Computed values

When an O dopant on an As site in cubic GaAs (charge 0, spin 1/2, about C3v symmetry, nucleus: As with 4 Ga at 2.45 to 2.46 Å, 6.21 Å from the atom with the most spin, mean of 3 alike) is calculated with r2SCAN on HSE06 geometries (remark: this charge is never the stable one; the isotropic part lacks core polarization; in a test radical the isotropic part was over 25% off the all-electron value), the isotropic ⁷⁵As hyperfine coupling a is 55.2 MHz and the axial ⁷⁵As hyperfine coupling b (A∥ = a + 2b) is 5.85 MHz.